Relaxed structures from a DFT study of B on Si's site next to C on Si's site in Si3N4 (P63/m)

They can include metastable forms and reference structures, such as a clean host or a free molecule. Learned potentials proposed many of the starting structures, and made any amorphous part.

A periodic cell (BCN96Si70, charge -3), relaxed in HSE06:
168
Lattice="0 -13.173 0 11.4082 -6.5865 0 -3.8027 6.5865 11.6245" pbc="T T T"
N 8.624 -15.35 0.729
Si 5.403 -14.721 0.723
Si 10.061 -14.369 0.725
Si 2.452 -14.314 0.705
N 5.285 -13.004 0.719
N 8.981 -11.192 0.721
Si 7.385 -10.5 0.725
N 0.03 -8.825 0.728
N 4.797 -8.814 0.729
N 7.588 -8.782 0.731
Si 1.605 -8.128 0.721
Si 9.183 -8.105 0.73
Si 6.173 -7.771 0.731
N 1.4 -6.387 0.724
N 9.022 -6.383 0.735
N 5.187 -4.632 0.733
Si 3.597 -3.926 0.726
N 1.03 -2.171 0.726
N 3.818 -2.226 0.729
N 1.568 -11.239 0.773
Si -0.028 -10.599 0.765
C 2.652 -11.899 1.478
N 2.455 -13.272 2.096
N 3.738 -11.099 2.116
N 10.435 -17.605 2.188
Si 7.821 -15.857 2.182
N 6.229 -15.169 2.186
N 9.997 -13.38 2.163
Si 5.18 -12.046 2.164
Si 9.822 -11.654 2.166
N 6.578 -11.003 2.18
Si 3.947 -9.376 2.161
N 10.024 -8.559 2.18
N 2.437 -8.541 2.177
N 6.161 -6.807 2.183
Si 1.379 -5.442 2.179
Si 9.031 -5.419 2.183
Si 6.019 -5.075 2.187
N 0.005 -4.382 2.173
N 2.78 -4.413 2.178
N 7.616 -4.403 2.188
Si 0.219 -2.656 2.174
N 8.606 -15.333 3.636
Si 5.387 -14.69 3.632
Si 10.021 -14.319 3.629
N 5.241 -12.967 3.639
N 8.983 -11.203 3.61
Si 7.391 -10.508 3.634
N -0.032 -8.759 3.628
N 4.811 -8.84 3.606
N 7.597 -8.786 3.631
Si 1.576 -8.15 3.628
Si 9.188 -8.098 3.633
Si 6.188 -7.777 3.62
N 1.409 -6.392 3.628
N 9.003 -6.375 3.64
N 5.161 -4.598 3.626
Si 3.574 -3.865 3.622
N 1.029 -2.109 3.607
N 3.776 -2.145 3.612
Si 2.417 -1.008 3.586
Si -0.164 -10.508 3.668
N 1.352 -11.063 3.796
N 0.013 -4.369 5.046
Si 5.179 -12.01 5.093
Si 2.178 -11.603 5.074
N 3.812 -10.978 5.13
N 6.595 -11.001 5.088
Si 4.005 -9.277 5.082
N 2.448 -8.519 5.09
N -1.408 -6.78 5.079
N 6.156 -6.805 5.07
Si 1.381 -5.43 5.071
Si 8.971 -5.416 5.093
Si -1.585 -5.054 5.07
Si 5.99 -5.071 5.076
N 2.782 -4.393 5.077
N 7.575 -4.392 5.086
Si 7.813 -2.675 5.091
Si 0.229 -2.646 5.064
N -1.37 -1.955 5.079
N 6.22 -1.976 5.09
N 2.412 -0.173 5.099
N -1.089 2.224 5.115
N 8.617 -15.326 6.541
N 5.216 -12.969 6.547
N 8.993 -11.195 6.492
Si -0.207 -10.499 6.535
N 0.003 -8.775 6.536
N 4.816 -8.76 6.538
N 7.608 -8.776 6.533
Si 1.595 -8.102 6.532
Si 9.2 -8.099 6.539
Si -1.373 -7.721 6.545
Si 6.219 -7.747 6.537
N 1.418 -6.373 6.529
N 8.992 -6.373 6.541
N 5.17 -4.614 6.535
Si 3.586 -3.902 6.536
N 1.025 -2.162 6.527
N 3.803 -2.189 6.541
Si 5.394 -1.515 6.544
Si 2.423 -1.136 6.528
N 1.365 -11.214 6.597
Si 7.409 -10.507 6.554
N 0.018 -4.384 7.944
Si 5.182 -12.005 7.997
N 3.786 -10.985 8.018
N 6.539 -10.959 7.982
Si 4.012 -9.272 7.991
N 2.429 -8.559 7.986
N -1.391 -6.767 7.98
N 6.183 -6.782 7.984
Si 1.375 -5.426 7.986
Si 6.02 -5.057 7.986
Si -1.612 -5.02 8.017
N 2.794 -4.412 7.988
N 7.611 -4.376 7.995
Si 0.211 -2.681 7.984
Si 7.831 -2.653 8.005
N 6.229 -1.972 7.998
N -1.349 -1.924 7.977
N 2.385 -0.22 8.011
Si -2.418 1.157 8.001
Si 2.195 1.51 8.017
N -1.024 2.188 8.005
N -2.426 -4.469 9.301
Si 7.46 -10.513 9.436
N -0.011 -8.759 9.449
N 4.81 -8.752 9.444
N 7.579 -8.759 9.447
Si 1.59 -8.11 9.44
Si 6.22 -7.736 9.445
N 1.449 -6.386 9.432
N 5.186 -4.616 9.441
Si 3.597 -3.915 9.443
N 3.805 -2.198 9.45
Si -2.22 -1.562 9.444
N -2.401 0.196 9.444
Si -1.375 -7.639 9.479
N 1.019 -2.225 9.454
Si 5.394 -1.51 9.451
Si 2.401 -1.181 9.455
N 5.224 0.212 9.453
N 1.371 1.972 9.475
Si -0.215 2.699 9.452
N -2.776 4.452 9.456
Si 5.251 -12.004 10.913
N 3.83 -10.993 10.907
N 6.67 -11.03 10.929
Si 4.022 -9.273 10.898
N 2.43 -8.588 10.89
N 6.193 -6.794 10.907
N -1.348 -6.745 10.934
Si 1.386 -5.445 10.898
Si 6.019 -5.068 10.898
N -0.001 -4.468 10.936
N 2.804 -4.425 10.891
N 7.61 -4.384 10.893
Si 0.17 -2.773 10.899
Si 7.827 -2.659 10.9
N 6.225 -1.974 10.905
N -1.356 -1.948 10.893
N 2.371 -0.224 10.906
Si -2.423 1.144 10.894
Si 2.229 1.508 10.908
N -1.02 2.169 10.901
B -1.166 -5.295 11.521

A periodic cell (BCN96Si70, charge -2, net moment 1 μB), relaxed in HSE06:
168
Lattice="0 -13.173 0 11.4082 -6.5865 0 -3.8027 6.5865 11.6245" pbc="T T T"
N 8.599 -15.339 0.716
Si 5.306 -14.707 0.742
Si 10.03 -14.35 0.711
N 5.251 -12.973 0.732
N 1.369 -11.317 0.671
N 8.976 -11.206 0.727
Si -0.183 -10.55 0.7
Si 7.39 -10.497 0.726
N 0.002 -8.819 0.713
N 4.816 -8.804 0.718
N 7.608 -8.777 0.722
Si 1.589 -8.127 0.723
Si 9.212 -8.104 0.726
Si 6.207 -7.752 0.717
N 1.395 -6.403 0.735
N 8.996 -6.378 0.719
N 5.149 -4.593 0.73
Si 3.548 -3.858 0.743
B 2.418 -1.24 0.748
N 1.115 -2.178 0.777
N 3.712 -2.161 0.782
N 2.41 -13.477 2.079
Si 2.211 -11.773 2.12
N 10.393 -17.603 2.159
Si 7.794 -15.847 2.173
N 6.207 -15.157 2.182
N 10.004 -13.392 2.154
Si 5.182 -12.034 2.176
Si 9.821 -11.66 2.177
N 3.788 -11.014 2.176
N 6.58 -10.992 2.18
Si 4.004 -9.301 2.177
N 2.427 -8.573 2.177
N 10.049 -8.552 2.179
N 6.169 -6.798 2.171
Si 1.376 -5.442 2.187
Si 8.979 -5.431 2.172
Si 5.996 -5.064 2.17
N 0 -4.395 2.185
N 2.782 -4.435 2.199
N 7.594 -4.396 2.172
Si 0.253 -2.667 2.172
N 8.62 -15.365 3.62
Si 5.398 -14.705 3.646
Si 10.026 -14.344 3.607
N 5.228 -12.975 3.639
N 1.379 -11.259 3.589
N 8.98 -11.203 3.622
Si -0.194 -10.526 3.609
Si 7.397 -10.498 3.629
N 0.003 -8.805 3.608
N 4.816 -8.776 3.632
N 7.605 -8.778 3.629
Si 1.588 -8.12 3.632
Si 9.205 -8.108 3.627
Si 6.214 -7.745 3.628
N 1.415 -6.394 3.639
N 9.004 -6.381 3.627
N 5.181 -4.621 3.637
Si 3.592 -3.918 3.64
N 1.027 -2.188 3.646
Si 2.434 -1.171 3.566
N 3.815 -2.212 3.663
N -1.41 -6.801 5.021
Si 5.185 -12.021 5.085
Si 2.212 -11.675 5.057
N 3.802 -10.982 5.088
N 6.576 -10.983 5.08
Si 4.005 -9.265 5.091
N 2.422 -8.569 5.087
N 6.178 -6.789 5.082
Si 1.388 -5.436 5.092
Si 8.99 -5.431 5.083
Si -1.592 -5.082 5.086
Si 6.02 -5.059 5.088
N 0.006 -4.396 5.088
N 2.795 -4.413 5.098
N 7.612 -4.39 5.092
Si 0.217 -2.677 5.089
Si 7.839 -2.67 5.104
N -1.37 -1.955 5.087
N 6.25 -1.966 5.102
N 2.421 -0.221 5.052
N -1.009 2.161 5.069
N 8.666 -15.345 6.536
N 5.216 -12.965 6.545
N 1.37 -11.226 6.515
N 8.981 -11.125 6.503
Si -0.208 -10.492 6.526
Si 7.395 -10.479 6.529
N 0.008 -8.793 6.507
N 7.585 -8.757 6.536
Si 1.576 -8.107 6.545
Si 9.189 -8.101 6.538
Si -1.347 -7.689 6.544
Si 6.205 -7.722 6.546
N 1.459 -6.38 6.536
N 9.006 -6.371 6.542
N 5.199 -4.599 6.549
N 1.03 -2.156 6.535
Si 2.444 -1.15 6.522
N 4.787 -8.735 6.556
Si 3.599 -3.911 6.554
N 3.833 -2.192 6.568
Si 5.435 -1.519 6.568
N -1.277 -6.692 7.816
Si -1.572 -5.102 7.943
Si 5.178 -12.005 7.992
N 3.788 -10.968 7.994
N 6.58 -10.986 7.981
Si 3.966 -9.244 8.009
N 2.353 -8.586 8.025
N 6.208 -6.764 7.997
Si 1.341 -5.432 7.993
Si 6.049 -5.023 8.007
N 2.781 -4.412 7.998
N 0.008 -4.343 7.989
N 7.642 -4.334 8.036
Si 0.219 -2.655 7.991
N -1.371 -1.945 7.99
N 6.307 -1.934 8.028
N 2.39 -0.203 7.99
Si -2.419 1.169 8
Si 2.191 1.526 7.986
N -1.011 2.177 7.988
Si 7.948 -2.595 8.052
Si 7.423 -10.536 9.437
N 7.604 -8.8 9.434
N 4.788 -8.73 9.448
Si 6.224 -7.744 9.439
N 1.427 -6.375 9.447
N -2.432 -4.703 9.43
Si 3.59 -3.907 9.446
Si -2.215 -1.524 9.445
Si 2.424 -1.154 9.448
N -2.406 0.204 9.45
N 5.196 0.215 9.445
N 1.345 2.001 9.436
Si 1.472 -8.094 9.47
N 5.187 -4.599 9.453
N 1.022 -2.182 9.458
N 3.822 -2.186 9.455
Si 5.427 -1.512 9.463
Si -0.26 2.698 9.469
N -0.152 -8.743 9.576
N -2.612 4.441 9.554
C -1.37 -8.021 9.897
Si -1.601 -5.309 10.847
Si 5.162 -12.005 10.893
N 3.778 -10.963 10.892
N 6.576 -11.005 10.881
Si 3.96 -9.236 10.896
N 2.357 -8.572 10.904
N 6.209 -6.792 10.892
Si 1.38 -5.451 10.902
Si 6.026 -5.055 10.904
N -0.036 -4.467 10.889
N 2.777 -4.403 10.899
N 7.611 -4.376 10.923
Si 0.188 -2.744 10.891
N -1.376 -1.983 10.893
N 6.276 -1.953 10.912
N 2.372 -0.194 10.898
Si -2.436 1.147 10.912
Si 2.178 1.542 10.898
N -1.031 2.145 10.918
N -1.402 -7.061 10.974
Si -3.507 3.941 10.967

A periodic cell (BCN96Si70, charge -1), relaxed in HSE06:
168
Lattice="0 -13.173 0 11.4082 -6.5865 0 -3.8027 6.5865 11.6245" pbc="T T T"
N 8.596 -15.31 0.729
Si 5.297 -14.67 0.723
Si 10.026 -14.316 0.74
N 5.243 -12.951 0.73
N 1.351 -11.248 0.703
N 8.985 -11.19 0.739
Si -0.214 -10.508 0.716
Si 7.395 -10.486 0.73
N -0.006 -8.786 0.729
N 4.818 -8.798 0.717
N 7.61 -8.766 0.717
Si 1.589 -8.109 0.72
Si 9.211 -8.089 0.712
Si 6.206 -7.74 0.709
N 1.404 -6.381 0.723
N 8.984 -6.366 0.72
N 5.128 -4.539 0.723
Si 3.515 -3.831 0.717
N 1.179 -2.104 0.714
N 3.637 -2.084 0.72
C 2.409 -1.195 0.655
N 2.393 -13.501 1.969
Si 2.206 -11.75 2.104
Si 0.274 -2.635 2.138
N 10.373 -17.58 2.168
Si 7.786 -15.824 2.177
N 6.181 -15.15 2.164
N 10.017 -13.369 2.207
Si 5.191 -12.02 2.179
Si 9.831 -11.636 2.193
N 3.785 -11.013 2.175
N 6.591 -10.988 2.189
Si 4.003 -9.292 2.174
N 2.427 -8.562 2.175
N 10.073 -8.53 2.155
N 6.165 -6.78 2.16
Si 1.376 -5.428 2.175
Si 8.964 -5.418 2.171
Si 5.983 -5.044 2.162
N 0.014 -4.358 2.154
N 2.771 -4.402 2.183
N 7.583 -4.374 2.173
Si 2.436 -1.182 3.526
N 8.607 -15.33 3.634
Si 5.393 -14.697 3.637
N 5.216 -12.97 3.635
N 1.374 -11.285 3.576
Si -0.199 -10.526 3.611
Si 7.405 -10.496 3.642
N 0.006 -8.803 3.634
N 4.823 -8.776 3.626
N 7.615 -8.775 3.613
Si 1.591 -8.111 3.629
Si 9.213 -8.101 3.611
Si 6.221 -7.74 3.617
N 1.407 -6.382 3.629
N 9.003 -6.377 3.62
N 5.171 -4.626 3.637
Si 3.589 -3.921 3.632
N 1.029 -2.177 3.618
N 3.812 -2.212 3.622
Si 10.034 -14.333 3.669
N 8.992 -11.205 3.656
Si 2.217 -11.68 5.047
N 2.413 -0.229 5.013
Si 5.188 -12.019 5.088
N 3.804 -10.982 5.078
N 6.597 -11 5.095
Si 4.013 -9.265 5.088
N 2.428 -8.562 5.083
N -1.39 -6.812 5.142
N 6.196 -6.8 5.081
Si 1.381 -5.437 5.089
Si 8.986 -5.433 5.079
Si -1.586 -5.09 5.12
Si 6.017 -5.07 5.087
N 0.002 -4.395 5.08
N 2.786 -4.415 5.089
N 7.607 -4.389 5.086
Si 0.216 -2.679 5.068
Si 7.823 -2.668 5.103
N -1.369 -1.965 5.072
N 6.233 -1.968 5.093
N -1.012 2.162 5.068
N 5.209 -12.964 6.544
N 1.375 -11.227 6.501
Si -0.208 -10.508 6.525
N 0.009 -8.8 6.539
N 4.81 -8.755 6.548
N 7.611 -8.795 6.533
Si 1.587 -8.115 6.544
Si 9.199 -8.108 6.531
Si 6.227 -7.748 6.542
N 1.421 -6.386 6.54
N 9.007 -6.383 6.533
N 5.184 -4.619 6.543
Si 3.596 -3.912 6.542
N 1.02 -2.182 6.524
N 3.812 -2.195 6.539
Si 2.425 -1.158 6.501
N 8.634 -15.35 6.551
N 8.986 -11.254 6.583
Si 7.413 -10.52 6.557
Si -1.366 -7.749 6.649
Si 5.407 -1.518 6.554
Si 5.173 -12.008 7.996
N 3.79 -10.969 7.993
N 6.584 -10.998 8.003
Si 3.989 -9.246 8.006
N 2.396 -8.565 8.007
N 6.207 -6.79 7.996
Si 1.381 -5.438 7.999
Si 6.027 -5.055 8.001
N -0.012 -4.413 7.991
N 2.785 -4.404 7.993
N 7.614 -4.373 8.01
Si 0.205 -2.699 7.981
Si 7.869 -2.643 8.035
N -1.373 -1.97 7.986
N 6.255 -1.955 8.008
N 2.377 -0.206 7.968
Si -2.424 1.16 7.989
Si 2.193 1.527 7.979
N -1.021 2.17 7.974
Si -1.587 -5.174 8.053
N -1.384 -6.879 8.15
N 7.606 -8.798 9.446
Si 1.503 -8.105 9.449
N 1.444 -6.374 9.448
Si 3.593 -3.9 9.449
N 1.017 -2.203 9.44
Si -2.213 -1.522 9.442
Si 2.407 -1.151 9.433
N -2.404 0.206 9.444
N 5.188 0.219 9.449
N 1.341 2.004 9.421
Si -0.255 2.743 9.434
N -2.68 4.449 9.447
Si 7.409 -10.526 9.46
N -0.096 -8.726 9.463
N 4.794 -8.731 9.461
B -1.38 -7.827 9.525
Si 6.226 -7.74 9.457
N -2.442 -4.702 9.488
N 5.184 -4.603 9.453
N 3.809 -2.179 9.453
Si 5.413 -1.506 9.456
Si 5.149 -11.996 10.896
N 3.766 -10.953 10.901
N 6.559 -10.986 10.899
Si 3.962 -9.228 10.907
N 2.352 -8.567 10.909
N 6.217 -6.771 10.908
Si 1.382 -5.437 10.896
Si -1.605 -5.247 10.923
Si 6.036 -5.032 10.909
N -0.034 -4.447 10.897
N 2.78 -4.395 10.902
N 7.625 -4.339 10.916
Si 0.19 -2.726 10.889
N -1.376 -1.974 10.893
N 6.282 -1.936 10.902
N 2.348 -0.184 10.888
Si -2.429 1.167 10.894
Si 2.161 1.558 10.887
N -1.036 2.185 10.889
Si -3.488 3.982 10.882
N -1.416 -6.986 10.999

A periodic cell (BCN96Si70, net moment 1 μB), relaxed in HSE06:
168
Lattice="0 -13.173 0 11.4082 -6.5865 0 -3.8027 6.5865 11.6245" pbc="T T T"
Si 11.163 -17.042 0.726
N 8.652 -15.35 0.729
B 5.449 -14.678 0.725
Si 10.027 -14.308 0.736
N 5.251 -13.066 0.723
N 8.998 -11.189 0.732
N 1.356 -11.119 0.724
Si 7.398 -10.51 0.725
N 0.003 -8.752 0.732
N 4.826 -8.793 0.725
N 7.607 -8.791 0.717
Si 1.608 -8.108 0.732
Si 9.182 -8.094 0.717
Si 6.221 -7.753 0.716
N 1.44 -6.377 0.728
N 9.007 -6.371 0.722
N 5.181 -4.74 0.719
Si 3.687 -3.877 0.724
N 4.066 -2.194 0.726
N 1.054 -1.983 0.72
C 1.852 -0.861 0.722
N 2.167 -13.432 1.944
N 6.216 -15.09 2.08
Si 5.207 -12.085 2.129
Si 2.195 -11.633 2.126
N 0.029 -4.358 2.142
N 10.384 -17.576 2.177
Si 7.772 -15.81 2.152
N 10.019 -13.361 2.196
Si 9.835 -11.639 2.183
N 3.804 -11.029 2.158
N 6.591 -11.013 2.175
Si 4.02 -9.299 2.183
N 2.438 -8.571 2.189
N 10.04 -8.537 2.165
N 6.212 -6.815 2.182
Si 1.416 -5.413 2.167
Si 8.974 -5.415 2.178
Si 6.025 -5.087 2.173
N 2.798 -4.366 2.151
N 7.6 -4.375 2.181
Si 0.209 -2.648 2.185
Si 5.404 -14.685 3.537
N 3.79 -2.176 3.515
Si 2.387 -1.179 3.518
N 8.612 -15.334 3.619
Si 10.023 -14.327 3.647
N 5.187 -12.969 3.617
N 1.373 -11.23 3.597
N 8.998 -11.199 3.64
Si -0.212 -10.497 3.626
Si 7.399 -10.511 3.626
N 0.005 -8.78 3.645
N 4.823 -8.785 3.638
N 7.612 -8.793 3.628
Si 1.599 -8.101 3.64
Si 9.194 -8.1 3.629
Si 6.226 -7.758 3.633
N 1.43 -6.368 3.622
N 9.016 -6.375 3.631
N 5.177 -4.622 3.625
Si 3.601 -3.902 3.608
N 1.002 -2.181 3.625
N 6.213 -1.972 5.035
N 2.387 -0.22 4.991
Si 5.181 -12.022 5.064
Si 2.213 -11.664 5.054
N 3.798 -10.98 5.077
N 6.594 -11.01 5.082
Si 4.008 -9.264 5.097
N 2.422 -8.554 5.104
N -1.401 -6.799 5.118
N 6.195 -6.8 5.085
Si 1.393 -5.429 5.084
Si 8.987 -5.425 5.087
Si -1.587 -5.075 5.1
Si 6.015 -5.07 5.08
N 0.004 -4.395 5.079
N 2.789 -4.396 5.07
N 7.605 -4.387 5.089
Si 0.201 -2.68 5.085
Si 7.805 -2.664 5.065
N -1.377 -1.967 5.083
N -1.014 2.181 5.085
N 8.613 -15.339 6.533
N 5.206 -12.966 6.523
N 1.374 -11.221 6.515
Si -0.205 -10.499 6.541
Si 7.398 -10.506 6.539
N 7.605 -8.787 6.537
Si 9.194 -8.103 6.54
Si 6.219 -7.747 6.543
N 1.415 -6.376 6.543
N 9.023 -6.375 6.544
N 5.18 -4.621 6.538
Si 3.596 -3.914 6.531
N 1.016 -2.173 6.524
N 3.801 -2.196 6.494
Si 5.392 -1.517 6.498
Si 2.422 -1.156 6.482
N 8.985 -11.218 6.558
N 0.001 -8.782 6.579
N 4.81 -8.761 6.554
Si 1.594 -8.103 6.573
Si -1.382 -7.744 6.585
Si 5.181 -12.017 7.981
N 3.8 -10.977 7.986
N 6.591 -11.002 7.994
Si 4 -9.256 8.016
N 2.408 -8.561 8.04
N 6.2 -6.796 7.997
Si 1.382 -5.434 8.005
Si -1.587 -5.077 8.018
Si 6.016 -5.072 7.992
N -0.001 -4.392 7.99
N 2.791 -4.417 7.989
N 7.608 -4.392 8.001
Si 0.211 -2.676 7.984
Si 7.803 -2.677 7.974
N -1.374 -1.966 7.993
N 6.224 -1.965 7.967
N 2.393 -0.217 7.954
Si -2.411 1.162 8
Si 2.211 1.513 7.977
N -1.013 2.194 8.002
N -1.413 -6.806 8.078
N 7.61 -8.781 9.449
Si 3.596 -3.922 9.447
N 1.024 -2.197 9.438
N 3.81 -2.206 9.425
Si 5.392 -1.514 9.426
Si 2.426 -1.169 9.417
N 5.21 0.21 9.438
N 1.374 1.96 9.435
N -2.804 4.408 9.438
Si 7.393 -10.499 9.451
N 4.807 -8.751 9.465
Si 1.601 -8.099 9.536
Si 6.218 -7.743 9.456
N 1.388 -6.381 9.453
N -2.428 -4.642 9.475
N 5.194 -4.608 9.45
Si -2.205 -1.514 9.453
N -2.374 0.22 9.461
Si -0.201 2.685 9.463
N -0.013 -8.763 9.559
Si -1.417 -7.766 9.55
Si 5.17 -12.003 10.892
N 3.796 -10.963 10.893
N 6.581 -10.992 10.899
Si 3.968 -9.225 10.93
N 6.215 -6.774 10.902
Si 1.405 -5.497 10.942
Si 6.032 -5.051 10.906
Si -1.607 -5.046 10.946
N 0.003 -4.442 10.911
N 2.788 -4.425 10.898
N 7.634 -4.356 10.938
Si 0.219 -2.712 10.894
Si 7.814 -2.647 10.879
N -1.363 -1.984 10.898
N 6.237 -1.95 10.894
N 2.41 -0.229 10.872
Si -2.387 1.175 10.914
Si 2.222 1.498 10.889
N -1.005 2.221 10.921
N 2.411 -8.504 10.996
N -1.635 -6.845 11.125

A periodic cell (BCN96Si70, charge +1, net moment 2 μB), relaxed in HSE06:
168
Lattice="0 -13.173 0 11.4082 -6.5865 0 -3.8027 6.5865 11.6245" pbc="T T T"
N 0.945 -1.949 0.633
Si 11.158 -17.035 0.727
N 8.639 -15.336 0.738
Si 5.443 -14.683 0.732
Si 10.028 -14.293 0.741
N 5.231 -12.967 0.725
N 8.967 -11.194 0.735
N 1.35 -11.105 0.721
Si 7.379 -10.485 0.725
N 4.828 -8.793 0.719
N 7.616 -8.78 0.703
N -0.007 -8.744 0.729
Si 1.598 -8.106 0.718
Si 9.216 -8.112 0.695
Si 6.226 -7.75 0.709
N 1.406 -6.373 0.712
N 9.026 -6.383 0.723
N 5.203 -4.71 0.722
Si 3.65 -3.97 0.726
N 3.896 -2.269 0.735
C 1.748 -0.859 0.684
N 2.116 -13.445 1.928
N 0.012 -4.362 2.017
Si 2.168 -11.649 2.121
Si 0.186 -2.632 2.113
N 10.378 -17.566 2.178
Si 7.84 -15.849 2.2
N 6.269 -15.122 2.192
N 10.005 -13.363 2.212
Si 5.188 -12.023 2.173
Si 9.807 -11.647 2.179
N 3.777 -11.018 2.166
N 6.583 -10.993 2.183
Si 4.008 -9.285 2.174
N 10.019 -8.551 2.169
N 2.433 -8.549 2.174
N 6.207 -6.815 2.178
Si 1.397 -5.431 2.159
Si 8.99 -5.436 2.177
Si 6.036 -5.092 2.18
N 2.795 -4.421 2.164
N 7.615 -4.392 2.19
N 3.792 -2.18 3.491
Si 2.361 -1.19 3.487
Si 5.403 -14.684 3.623
N 5.192 -12.966 3.627
N 1.365 -11.23 3.596
N 8.995 -11.201 3.642
Si -0.216 -10.497 3.63
Si 7.398 -10.502 3.638
N 0.006 -8.781 3.645
N 4.816 -8.786 3.629
N 7.605 -8.789 3.632
Si 1.594 -8.101 3.628
Si 9.188 -8.102 3.629
Si 6.218 -7.758 3.63
N 1.396 -6.369 3.615
N 9.02 -6.377 3.636
N 5.188 -4.614 3.627
Si 3.603 -3.915 3.608
N 0.994 -2.219 3.577
N 8.634 -15.352 3.668
Si 10.031 -14.328 3.673
Si 2.207 -11.674 5.047
N -0.005 -4.4 5.042
N 2.373 -0.234 4.968
Si 5.18 -12.018 5.087
N 3.793 -10.986 5.079
N 6.594 -11.009 5.089
Si 4.005 -9.268 5.089
N 2.422 -8.55 5.086
N -1.413 -6.808 5.146
N 6.19 -6.8 5.081
Si 1.386 -5.428 5.075
Si 8.989 -5.427 5.091
Si -1.595 -5.084 5.107
Si 6.015 -5.073 5.088
N 2.79 -4.401 5.066
N 7.605 -4.391 5.12
Si 0.195 -2.685 5.057
Si 7.815 -2.672 5.124
N -1.379 -1.965 5.079
N 6.222 -1.969 5.085
N -1.017 2.182 5.089
N 5.205 -12.966 6.54
N 1.375 -11.224 6.51
Si -0.203 -10.501 6.542
Si 7.399 -10.505 6.547
N 4.811 -8.763 6.543
N 7.607 -8.785 6.539
Si 1.59 -8.102 6.545
Si 9.195 -8.1 6.539
Si 6.219 -7.748 6.538
N 1.41 -6.374 6.533
N 5.181 -4.618 6.543
Si 3.595 -3.912 6.528
N 1.013 -2.187 6.503
N 3.799 -2.196 6.489
Si 5.39 -1.517 6.541
Si 2.414 -1.161 6.468
N 8.61 -15.361 6.605
N 8.983 -11.223 6.565
N 0 -8.783 6.588
Si -1.394 -7.755 6.621
N 9.016 -6.371 6.55
N 2.39 -0.218 7.941
Si 5.185 -12.019 7.998
N 3.804 -10.977 7.994
N 6.588 -10.994 7.999
Si 4.009 -9.258 8.004
N 2.412 -8.559 8.007
N 6.195 -6.793 7.991
Si 1.38 -5.429 7.99
Si -1.599 -5.095 8.028
Si 6.006 -5.074 7.999
N -0.011 -4.4 7.98
N 2.787 -4.41 7.986
Si 0.209 -2.68 7.971
N -1.37 -1.954 7.992
N 6.217 -1.973 7.995
Si -2.411 1.164 8.004
Si 2.216 1.512 7.968
N -1.012 2.191 8.006
N -1.445 -6.83 8.117
N 7.601 -4.397 8.089
Si 7.793 -2.67 8.075
N 1.393 -6.377 9.447
Si 3.588 -3.899 9.44
N 1.029 -2.198 9.425
N 3.822 -2.193 9.436
Si -2.205 -1.509 9.448
Si 2.433 -1.166 9.408
N 1.388 1.973 9.43
Si 7.389 -10.488 9.452
N 4.832 -8.751 9.453
N 7.612 -8.77 9.453
Si 1.582 -8.098 9.464
Si 6.232 -7.726 9.453
N -2.435 -4.627 9.474
N 5.181 -4.603 9.451
Si 5.427 -1.526 9.467
N -2.404 0.227 9.464
N 5.223 0.204 9.45
Si -0.194 2.676 9.462
N -0.031 -8.763 9.588
Si -1.489 -7.797 9.6
N -2.885 4.384 9.583
Si 5.189 -12.018 10.898
N 3.81 -10.977 10.9
N 6.574 -10.973 10.901
Si 4.03 -9.262 10.906
N 2.454 -8.54 10.895
N 6.221 -6.744 10.906
Si 1.387 -5.436 10.901
Si -1.625 -5.041 10.941
Si 5.993 -5.024 10.909
N -0.017 -4.422 10.896
N 2.778 -4.405 10.892
Si 0.216 -2.692 10.883
B 7.76 -2.506 10.88
N -1.362 -1.966 10.893
N 6.307 -1.984 10.901
N 2.401 -0.226 10.867
Si -2.38 1.18 10.907
Si 2.23 1.496 10.882
N -0.978 2.154 10.908
N 7.636 -4.227 10.975
N -1.659 -6.83 11.12
